When the ligand transfer F* + Ga(CH3)3 → CH3* + GaF(CH3)2, which hands CH3 to a top Hf atom (originally bonded to 5 F and 1 O) on F-covered amorphous HfO2 (6.7 F atoms/nm²) (1.19 nm² cell) is calculated with r²SCAN+rVV10 (remark: one patch of a glass that a learned potential made; the saddle may be that of another motion; the surface is metastable, as it has a lower form), the interatomic C-Hf distance in the activated complex (bond made by the reaction) is 2.24 Å, the interatomic Ga-F distance in the activated complex (bond made by the reaction) is 1.79 Å, the Ga-C separation at the saddle point (bond broken in the reaction) is 2.80 Å, the F-Hf separation at the saddle point (bond broken in the reaction) is 3.50 Å and the minimum possible magnitude of the TS imaginary frequency is 26 cm⁻¹.